Computed values

O vacancy with 2 N in place of 2 O beside it near the interface of orthorhombic Hf0.5Zr0.5O2(100) on amorphous SiO2, at a depth of 0.3 Å in orthorhombic Hf₀.₅Zr₀.₅O₂, measured from interface 1 by DFT (r2SCAN) (remark: one site in one model; a metastable level in HSE06; a nearby site is lower; a lower state of another sort isn't counted; includes a wider rearrangement of the stack; the same calculation in HSE06 missed its lab check) → transition level above valence band of orthorhombic Hf0.5Zr0.5O2 (+4/+3) 0.06 eV
O vacancy near the o-Hf₀.₅Zr₀.₅O₂(100)/a-Al₂O₃ interface, within a-Al₂O₃, 5.1 Å beyond interface 2, first shell of 3 Al by TASK (remark: one site in one model; a metastable level in HSE06; the same calculation in HSE06 missed its lab check) → transition level above valence band of orthorhombic Hf0.5Zr0.5O2 (+1/0) 2.73 eV